Simulation summary

According to HSE06, FeCuBr2I2 [P1, no. 1] (-2% biaxial strain in the (010) plane) has a volume of 35.9 Å³ per atom. According to LDA, Au2MgF12 [P-4m2, no. 115] has a volume of 13.9 Å³ per atom. According to PBEsol, AlCs2H5 [P4/mmm, no. 123] (remark: without LO-TO splitting) has a top optical phonon of 1468 cm⁻¹. According to MACE-MPA-0 (machine-learned potential), ZnIn2SnO6 [R3] has a shear modulus (Hill average) of 53.51 GPa, a Young's modulus (Hill average) of 142.4 GPa, an elastic constant C11 of 248.4 GPa, an elastic constant C12 of 126.0 GPa, an elastic constant C13 of 85.32 GPa and an elastic constant C33 of 191.3 GPa. At the r2SCAN level, Ag6MnTi [P4/mmm, no. 123] shows a density of 8.976 g/cm³, a mean distance to the nearest neighbour of 2.897 Å, a lattice constant a of 4.104 Å, a lattice constant c of 8.236 Å and a mean distance from the Ag site to its 12 nearest neighbours of 2.905 Å. At the WC level, Cs2SeI6 [Fm-3m] shows a mean electron mass of 0.26 electron masses. At the optB88-vdW level, In4Ni [Im-3m, no. 229] shows a bulk modulus of 50 GPa. According to r2SCAN, Cu2Ta [Immm, no. 71] has a lowest optical phonon at the zone centre (negative if imaginary) of 115.0 cm⁻¹. At the r2SCAN level, AlSiO3 [P-31m] (+1.5% biaxial strain in the (0001) plane) shows a calculated band gap of 5.83 eV. At the PBEsol+DMFT level, PdCsO6Br [P312, no. 149] (+0.75% biaxial strain in the (11-20) plane) shows a largest lasting moment of a d shell in the paramagnet of 0.000 μB and a largest instantaneous moment of a d shell of 1.120 μB. According to r2SCAN, SnAuRhTi [F-43m, no. 216] (on the lattice of TiRhCuSn) has a density of states within about 0.2 eV of the Fermi level of 0.626 states/eV per atom and a mean Fermi velocity of 3.417 10⁵ m/s. According to PBEsol, CaBa2Te3 [P-3m1, no. 164] has an energy of formation of -1.73 eV per atom.